Relaxed structures from a DFT study of Mo(CO)6 adsorbed on Si0.5Ge0.5(100), with OH on each dimer's Si and H on its Ge, on alternate sides of the row

They can include metastable forms and reference structures, such as a clean host or a free molecule. Learned potentials proposed many of the starting structures, and made any amorphous part.

A slab (C6Ge28H24MoO10Si28), relaxed in r2SCAN+rVV10 with the first 32 atoms held:
97
Lattice="11.0667 0 0 0 11.0667 0 0 0 32" pbc="T T F"
H 3.598 0.842 5.015
H 9.121 0.841 5.006
H 4.704 1.916 5.021
H 10.257 1.954 5.036
H 0.807 3.582 5.037
H 6.372 3.599 5.017
H 1.93 4.685 5.029
H 7.483 4.721 5.046
H 9.133 6.326 5.044
H 3.584 6.371 5
H 4.724 7.489 5.036
H 10.237 7.505 5.044
H 0.831 9.102 5.049
H 6.342 9.119 5.042
H 1.928 10.234 5.017
H 7.467 10.225 5.018
Ge 2.767 0 5.959
Ge 8.3 0 5.959
Si 0 2.767 5.959
Ge 5.533 2.767 5.959
Ge 2.767 5.533 5.959
Si 8.3 5.533 5.959
Si 0 8.3 5.959
Si 5.533 8.3 5.959
Si 1.383 1.383 7.343
Ge 6.917 1.383 7.343
Si 4.15 4.15 7.343
Ge 9.683 4.15 7.343
Si 1.383 6.917 7.343
Si 6.917 6.917 7.343
Ge 4.15 9.683 7.343
Ge 9.683 9.683 7.343
Si 2.724 2.81 8.676
Si 0.049 5.517 8.703
Ge 5.535 5.529 8.722
Ge 2.755 8.274 8.74
Si 8.256 8.306 8.688
Si 5.545 11.052 8.716
Ge 0.002 0.04 8.761
Ge 8.334 2.737 8.784
Ge 4.116 1.391 9.994
Ge 9.665 6.905 9.987
Si 1.371 4.138 10.134
Si 6.937 4.157 10.06
Si 1.397 9.692 10.059
Si 9.717 1.395 10.221
Ge 4.158 6.912 10.219
Ge 6.902 9.67 10.165
Ge 5.541 2.779 11.381
Si 8.285 5.539 11.354
Ge 11.052 8.32 11.378
Si 2.769 11.05 11.358
Si 0.037 2.769 11.561
Ge 2.727 5.496 11.63
Si 5.531 8.303 11.628
Ge 8.34 11.061 11.627
Si 1.445 1.291 12.802
Ge 9.648 4.238 12.844
Si 6.988 6.844 12.826
Si 4.078 9.758 12.838
Ge 6.834 1.42 12.94
Si 9.77 9.617 12.912
Ge 4.236 4.095 12.967
Ge 1.29 6.993 12.954
Si 5 0.425 14.118
Ge 3.268 2.161 14.101
Ge 7.793 3.311 14.146
Si 6.102 5.083 14.133
Ge 8.789 7.787 14.11
Ge 2.245 8.907 14.135
Si 0.475 10.625 14.086
Si 10.523 6.05 14.152
O 2.804 5.645 15.404
H 2.824 2.478 15.541
H 8.353 8.142 15.543
O 11.024 0 15.594
H 8.204 2.993 15.598
H 2.652 8.574 15.581
O 5.339 10.943 15.644
O 5.835 5.524 15.72
O 10.921 5.619 15.712
H 5.805 6.47 15.888
H 0.473 0.639 16.094
H 5.662 0.53 16.27
H 10.182 5.336 16.258
C 2.85 5.217 16.46
O 5.331 2.552 17.313
O 0.849 2.233 17.616
C 4.5 3.236 17.703
C 1.619 3.032 17.898
Mo 3.001 4.467 18.359
C 4.412 5.921 18.726
C 1.472 5.723 18.933
O 5.205 6.726 18.881
O 0.61 6.412 19.223
C 3.184 3.742 20.277
O 3.288 3.342 21.34

A slab (C6Ge28H24MoO10Si28), relaxed in r2SCAN+rVV10 with the first 32 atoms held:
97
Lattice="11.0667 0 0 0 11.0667 0 0 0 32" pbc="T T F"
H 3.598 0.842 5.015
H 9.121 0.841 5.006
H 4.704 1.916 5.021
H 10.257 1.954 5.036
H 0.807 3.582 5.037
H 6.372 3.599 5.017
H 1.93 4.685 5.029
H 7.483 4.721 5.046
H 9.133 6.326 5.044
H 3.584 6.371 5
H 4.724 7.489 5.036
H 10.237 7.505 5.044
H 0.831 9.102 5.049
H 6.342 9.119 5.042
H 1.928 10.234 5.017
H 7.467 10.225 5.018
Ge 2.767 0 5.959
Ge 8.3 0 5.959
Si 0 2.767 5.959
Ge 5.533 2.767 5.959
Ge 2.767 5.533 5.959
Si 8.3 5.533 5.959
Si 0 8.3 5.959
Si 5.533 8.3 5.959
Si 1.383 1.383 7.343
Ge 6.917 1.383 7.343
Si 4.15 4.15 7.343
Ge 9.683 4.15 7.343
Si 1.383 6.917 7.343
Si 6.917 6.917 7.343
Ge 4.15 9.683 7.343
Ge 9.683 9.683 7.343
Si 2.724 2.81 8.676
Si 0.05 5.517 8.703
Ge 5.535 5.53 8.722
Ge 2.755 8.274 8.741
Si 8.256 8.306 8.688
Si 5.545 11.052 8.716
Ge 0.002 0.04 8.761
Ge 8.334 2.737 8.784
Ge 4.117 1.391 9.994
Ge 9.665 6.906 9.986
Si 1.371 4.138 10.133
Si 6.936 4.156 10.06
Si 1.397 9.692 10.06
Si 9.717 1.394 10.221
Ge 4.158 6.912 10.22
Ge 6.902 9.67 10.165
Ge 5.541 2.778 11.382
Si 8.286 5.538 11.352
Ge 11.051 8.321 11.378
Si 2.769 11.05 11.358
Si 0.038 2.768 11.559
Ge 2.727 5.496 11.63
Si 5.531 8.304 11.628
Ge 8.339 11.06 11.628
Si 1.445 1.291 12.8
Ge 9.649 4.237 12.841
Si 6.989 6.845 12.823
Si 4.078 9.758 12.84
Ge 6.833 1.419 12.942
Si 9.769 9.617 12.913
Ge 4.236 4.095 12.968
Ge 1.29 6.995 12.953
Si 4.998 0.426 14.121
Ge 3.266 2.162 14.101
Ge 7.793 3.313 14.143
Si 6.101 5.086 14.131
Si 10.525 6.045 14.149
Ge 8.791 7.784 14.11
Ge 2.245 8.907 14.136
Si 0.475 10.626 14.087
O 2.81 5.656 15.379
H 2.821 2.48 15.541
H 8.351 8.137 15.543
O 11.028 0 15.596
H 8.204 2.996 15.596
H 2.651 8.573 15.581
O 5.333 10.945 15.647
O 5.818 5.535 15.713
O 10.925 5.607 15.706
H 5.941 6.469 15.907
H 0.454 0.671 16.078
H 10.197 5.265 16.233
H 5.63 0.537 16.283
C 2.849 5.242 16.44
O 5.272 2.536 17.355
O 0.779 2.325 17.557
C 4.447 3.239 17.726
C 1.56 3.105 17.864
Mo 2.966 4.508 18.348
C 4.412 5.927 18.712
C 1.459 5.806 18.891
O 5.229 6.71 18.861
O 0.611 6.516 19.166
C 3.1 3.795 20.275
O 3.175 3.403 21.344

A slab (C6Ge28H24MoO10Si28), relaxed in r2SCAN+rVV10 with the first 32 atoms held:
97
Lattice="11.0667 0 0 0 11.0667 0 0 0 32" pbc="T T F"
H 3.598 0.842 5.015
H 9.121 0.841 5.006
H 4.704 1.916 5.021
H 10.257 1.954 5.036
H 0.807 3.582 5.037
H 6.372 3.599 5.017
H 1.93 4.685 5.029
H 7.483 4.721 5.046
H 9.133 6.326 5.044
H 3.584 6.371 5
H 4.724 7.489 5.036
H 10.237 7.505 5.044
H 0.831 9.102 5.049
H 6.342 9.119 5.042
H 1.928 10.234 5.017
H 7.467 10.225 5.018
Ge 2.767 0 5.959
Ge 8.3 0 5.959
Si 0 2.767 5.959
Ge 5.533 2.767 5.959
Ge 2.767 5.533 5.959
Si 8.3 5.533 5.959
Si 0 8.3 5.959
Si 5.533 8.3 5.959
Si 1.383 1.383 7.343
Ge 6.917 1.383 7.343
Si 4.15 4.15 7.343
Ge 9.683 4.15 7.343
Si 1.383 6.917 7.343
Si 6.917 6.917 7.343
Ge 4.15 9.683 7.343
Ge 9.683 9.683 7.343
Si 2.721 2.81 8.673
Si 0.046 5.519 8.705
Ge 5.539 5.527 8.72
Ge 2.755 8.274 8.74
Si 8.259 8.306 8.69
Si 5.549 11.052 8.714
Ge 11.064 0.042 8.761
Ge 8.333 2.736 8.786
Ge 4.118 1.392 9.983
Ge 9.663 6.908 9.998
Si 1.362 4.131 10.13
Si 6.934 4.152 10.065
Si 1.395 9.694 10.055
Si 9.711 1.392 10.229
Ge 4.165 6.912 10.212
Ge 6.914 9.679 10.167
Si 2.769 11.056 11.344
Ge 5.53 2.773 11.382
Si 8.283 5.533 11.36
Ge 11.057 8.33 11.386
Si 0.029 2.765 11.569
Ge 2.729 5.49 11.607
Si 5.543 8.307 11.614
Ge 8.338 0.002 11.655
Si 1.456 1.293 12.8
Si 6.979 6.842 12.822
Si 4.093 9.768 12.807
Ge 9.63 4.222 12.86
Ge 1.294 6.968 12.937
Si 9.783 9.624 12.94
Ge 6.827 1.447 12.96
Ge 4.214 4.087 12.956
Si 4.993 0.434 14.117
Ge 3.255 2.17 14.132
Si 6.032 5.113 14.13
Si 10.529 6.02 14.146
Ge 8.804 7.762 14.086
Ge 2.282 8.873 14.098
Si 0.536 10.605 14.087
Ge 7.754 3.354 14.174
O 8.347 0.127 15.332
H 8.357 8.099 15.52
H 2.808 2.487 15.574
H 8.165 3.025 15.619
O 5.532 5.565 15.639
H 2.699 8.562 15.553
O 10.844 5.491 15.68
O 5.393 11.004 15.659
O 0.196 11.063 15.655
H 0.705 0.745 15.982
H 5.997 6.275 16.091
H 4.752 10.413 16.066
H 0.031 6.16 16.324
C 8.379 10.82 16.407
O 10.742 8.094 17.418
O 6.223 8.018 17.509
C 7.026 8.768 17.837
C 9.923 8.817 17.759
Mo 8.463 10.13 18.332
C 9.943 0.454 18.675
C 6.993 0.419 18.842
O 10.781 1.217 18.806
O 6.174 1.167 19.105
C 8.547 9.442 20.271
O 8.59 9.06 21.346

A slab (C6Ge28H24MoO10Si28), relaxed in r2SCAN+rVV10 with the first 32 atoms held:
97
Lattice="11.0667 0 0 0 11.0667 0 0 0 32" pbc="T T F"
H 3.598 0.842 5.015
H 9.121 0.841 5.006
H 4.704 1.916 5.021
H 10.257 1.954 5.036
H 0.807 3.582 5.037
H 6.372 3.599 5.017
H 1.93 4.685 5.029
H 7.483 4.721 5.046
H 9.133 6.326 5.044
H 3.584 6.371 5
H 4.724 7.489 5.036
H 10.237 7.505 5.044
H 0.831 9.102 5.049
H 6.342 9.119 5.042
H 1.928 10.234 5.017
H 7.467 10.225 5.018
Ge 2.767 0 5.959
Ge 8.3 0 5.959
Si 0 2.767 5.959
Ge 5.533 2.767 5.959
Ge 2.767 5.533 5.959
Si 8.3 5.533 5.959
Si 0 8.3 5.959
Si 5.533 8.3 5.959
Si 1.383 1.383 7.343
Ge 6.917 1.383 7.343
Si 4.15 4.15 7.343
Ge 9.683 4.15 7.343
Si 1.383 6.917 7.343
Si 6.917 6.917 7.343
Ge 4.15 9.683 7.343
Ge 9.683 9.683 7.343
Si 2.722 2.808 8.673
Si 0.045 5.519 8.704
Ge 5.538 5.53 8.721
Ge 2.756 8.275 8.739
Si 8.257 8.306 8.691
Si 5.549 11.05 8.715
Ge 0.001 0.041 8.763
Ge 8.334 2.736 8.785
Ge 4.116 1.388 9.985
Ge 9.662 6.906 9.997
Si 1.363 4.13 10.129
Si 6.935 4.154 10.061
Si 1.401 9.695 10.059
Si 9.71 1.389 10.226
Ge 4.168 6.919 10.214
Ge 6.912 9.676 10.169
Ge 5.532 2.773 11.373
Si 8.282 5.531 11.362
Ge 11.056 8.33 11.381
Si 2.78 11.048 11.358
Si 0.029 2.761 11.564
Ge 2.728 5.496 11.601
Si 5.543 8.31 11.628
Ge 8.335 0.001 11.652
Si 1.448 1.285 12.797
Si 6.979 6.837 12.83
Si 4.094 9.761 12.844
Ge 4.217 4.095 12.941
Ge 9.632 4.215 12.857
Ge 1.296 6.973 12.93
Si 9.779 9.619 12.934
Ge 6.815 1.438 12.954
Si 4.966 0.456 14.135
Ge 3.239 2.191 14.115
Si 6.035 5.1 14.13
Si 10.54 6.012 14.135
Ge 8.814 7.75 14.082
Ge 2.275 8.865 14.119
Si 0.526 10.598 14.087
Ge 7.756 3.34 14.164
O 8.271 0.019 15.355
H 8.382 8.08 15.522
O 0.152 0.003 15.644
H 2.808 2.505 15.565
H 8.163 3.003 15.611
O 5.521 5.523 15.643
H 2.67 8.53 15.568
O 10.864 5.486 15.671
O 5.256 11.027 15.7
H 0.711 0.701 16.002
H 6.022 6.172 16.146
H 0.133 6.145 16.287
H 5.152 0.635 16.377
C 8.355 10.69 16.42
O 10.914 8.135 17.366
O 6.511 7.635 17.701
C 10.072 8.813 17.739
C 7.226 8.494 17.948
Mo 8.528 10.02 18.347
C 9.885 0.473 18.647
C 6.932 0.158 18.801
O 10.659 1.304 18.765
O 6.018 0.822 18.978
C 8.723 9.403 20.302
O 8.832 9.068 21.388
